Computed values

We ran LDA on a neutral Mg-site vacancy (site 3 of 4) in MgZnO2 in Cm, no. 8 (32-atom cell, from the pure elements) (remark: doubtful: it includes the strain energy of another functional's geometry) and found that its ΔE_f is 8.90 eV.
In the lab, SiO2 (amorphous) shows an ionisation energy of 9.4 eV. We ran PBE+D3(BJ) on the (0001) surface plane of α-quartz silica in P3221, no. 154 (9.1 Å film) and found that its ionisation energy is 8.37 eV.
When CuGa5Se8 in P-42m is calculated with GGA-PBEsol, the a is 5.445 Å and the unit-cell parameter c is 11.06 Å.
When a (001)-oriented film of cobalt (about 10 Å thick) is calculated with GGA-PBEsol, the a is 2.451 Å, the avg. NN distance r_NN is 2.418 Å and the distance between the outermost atomic planes is 8.576 Å.